With r²SCAN, we obtain for fluorite-type cobalt disilicide a resistivity ρ at 300 K of 8.9 micro-ohm cm. Measurements on it find a resistivity of 15 μΩ cm (fluorite, 298 K, approximate). With PBEsol, we obtain for cubic CuGaAl in F4̄3m a resistivity ρ at 300 K of 4.7 micro-ohm cm. With r²SCAN, we obtain for monoclinic ScHfTi₂C₄ in P2/m a resistivity ρ at 300 K of 8.6 micro-ohm cm. With r²SCAN, we obtain for V4MgC2Sb in P-6m2 a resistivity ρ at 300 K of 72.6 micro-ohm cm. Calculations on tetragonal Sr₂Ni₃P₄ in P4̄m2 with PBEsol yield a resistivity ρ at 300 K of 27.7 micro-ohm cm. Calculations on rhombohedral LaPtNiSn in R3m with PBEsol yield a resistivity ρ at 300 K of 26.2 micro-ohm cm. With PBEsol, we obtain for CaZrB4 in P6/mmm a resistivity ρ at 300 K of 14.9 micro-ohm cm. Calculations on YZrP2 in P4/mmm with PBEsol yield a resistivity ρ at 300 K of 21.6 micro-ohm cm.